Computed values

- SiH3 on unpassivated NiSi(010) in Pnma notation (short axis = b), coverage 0.89 per nm², reacted: split into SiH2 (on Ni and Si) and H (on Si), 1 Si-H bond opened: rev-vdW-DF2 (remark: not checked against measurements; the thin slab distorts; the surface is metastable, as it has a lower form; other products may be lower) reactive adsorption energy relative to the gas-phase molecule (negative = exothermic) -3.29 eV
- gaseous GaCl(NMe2), name: chloro(dimethylamido)gallium: binary-encounter-Bethe (BEB) theory on Hartree-Fock orbitals with an ωB97M-V threshold (remark: not checked against measurements) maximum total ionisation cross section by electron impact 13.6 Å², electron impact energy at maximum σ_ion 74 eV
- gas-phase reaction ZrCp(NMe2)3 → ZrCpH(NMe2)2 + MeN=CH2: CCSD(T)//PBE0-D3(BJ) (remark: not checked against measurements) ΔH‡_298K for a single step 181.4 kJ/mol
- subsurface interstitial H under the Al/Rh-terminated RhAl(110) surface, 1.3 H atoms/nm², most stable site 2.15 to 4.3 Å deep: r²SCAN+rVV10 on rescaled rev-vdW-DF2 geometries (remark: the same calculation in rev-vdW-DF2 missed its lab check on pure metals) incorporation energy of H with μ_H = ½ E(H2) (gas-phase molecule, negative if exothermic) 1.15 eV, energy relative to the adsorbed state H* 1.71 eV
- gas-phase dissociative electron attachment e⁻ + [AlMe2Cl]2 → AlMe2Cl⁻ + AlMe2Cl: ωB97M-V//ωB97X-D3(BJ) (remark: not checked against measurements) Eth (thermochemical, 0 K) 1.10 eV
- zinc-doped TiO2 anatase (1 Zn in place of titanium and 1 vacant oxygen site in 8 formula units), stress-free Cm phase, most stable arrangement tested, ideal anatase frame with a ≤ b: DFT-LDA (remark: not checked against measurements; an anion lies between two sites, so this means little; includes local shifts around the defects) mean polar off-centring of titanium along the a axis 0.000 Å, average b-axis polar displacement of titanium atoms 0.010 Å, c component of the average Ti polar displacement 0.012 Å
- m-phase Hf0.5Zr0.5O2 (P21/c) with a tin content of 6.25% of all cations, polar-phase (001) in-plane lattice, ε∥ = 0%, this phase in its lowest-energy epitaxial orientation, single quasirandom Hf15Zr15Sn2O64 supercell: r²SCAN+rVV10 average effective coordination number of O 3.4, mean bond length at O sites 2.133 Å
- gallium mononitride, vacancy-Ge pair (V_{Ga}–Ge_{Ga}), charge -2, atom: N with 3 Ga at 1.84 to 1.85 Å, 2.1 Å from the defect: r²SCAN ΔSCF (remark: such values missed their lab check) N 1s core-level shift relative to the perfect crystal -2.16 eV, initial-state term of ΔEB(N 1s) (defective minus perfect crystal) -2.21 eV, ΔEB(N 1s) due to final-state effects (vs. the pristine host) 0.05 eV
- Sc(C2H4)Cl2/Al3Sc(111) with mixed Al/Sc termination: rev-vdW-DF2 total net Bader charge summed over the adsorbate atoms -1.19 e, change in work function due to adsorption of one adsorbate per 1.16 nm² -0.11 eV, highest adsorbate normal-mode frequency (harmonic approximation) 2935 cm^-1
- elementary step AlHCl* + * → AlCl* + H* on W(110): harmonic transition-state theory on r²SCAN+rVV10//rev-vdW-DF2 (remark: the same calculation in rev-vdW-DF2 missed its lab check on barriers; no saddle, as the path falls straight to the products) 200 °C forward rate constant, log10(k/s⁻¹) 12.7, 300 °C forward rate constant, log10(k/s⁻¹) 12.7, 400 °C forward rate constant, log10(k/s⁻¹) 12.7, log10 of the reverse rate constant in s⁻¹ at 300 °C, per site at unit coverages 10.8
- FeSi-type ruthenium monosilicide, F interstitial (F_{i}): r²SCAN nearest-neighbor F-Si distance (charge state +1) 1.69 Å, nearest-neighbor F-Si distance (charge state 0) 1.70 Å
- gas-phase ion-pair formation e⁻ + Ti(SiH3)(OMe)3 → Ti(OMe)3⁺ + SiH3⁻ + e⁻: PBE0-D3(BJ)//ωB97X-D3(BJ) (remark: not checked against measurements) Eth (thermochemical, 0 K) 7.32 eV